Computed values

When D022 Ni3Ta [I4/mmm, tetragonal] (-1.2% biaxial strain in the (001) plane) is calculated with r2SCAN+SOC, the calculated bandgap energy is 0.00 eV.
When Be4ZnSSe4 [I-4m2, tetragonal] is calculated with LDA (remark: doubtful: it includes the strain energy of another functional's geometry), the E_form is -0.83 eV atom⁻¹.
We ran r2SCAN on ordered Mg0.5Zn0.5S0.5Se0.5 [R3m, rhombohedral] (+1.5% biaxial strain in the (10-10) plane) and found that its a-axis lattice constant is 3.978 angstrom, its lattice parameter c is 39.97 angstrom, its volumetric mass density is 3.602 g/cm^3, its mean NN distance is 2.429 angstrom, its shortest Se–X distance (X in the first shell) is 2.461 angstrom and its longest Se bond length in the first coordination shell is 2.607 angstrom.
When NbTa2Mo3 [Amm2] is calculated with BEEF-vdW, the DOS near EF (about ±0.2 eV) is 0.694 states/eV per atom.